Calculated properties

| Formula | Space group | System | Method | Mean atomic volume [Å^3/atom] |
|---|---|---|---|---|
| orthorhombic Ti5Ru6 | Immm, #71 | -2% biaxial strain parallel to (100) | PBEsol | 14.4 |